According to DD-RSH-CAM, a missing O atom (VO) in ordered Hg0.5Cd0.5O [C2/m, monoclinic] (remark: further charges may be stable; The perfect crystal gains by a distortion that a defect or a carrier set off in another calculation, so it is probably unstable at 0 K, and these numbers are for the undistorted form) has a photoluminescence linewidth at room temperature for recombination of a valence-band hole with the defect in charge state 0 of 0.37 eV.
According to r2SCAN+rVV10, Dy2O13Te5 [P-1, triclinic] has a layer thickness between outermost atomic planes of 10.78 Å, an interlayer spacing in the crystal of 10.46 Å and a d_min (interlayer, atom to atom) of 2.75 Å.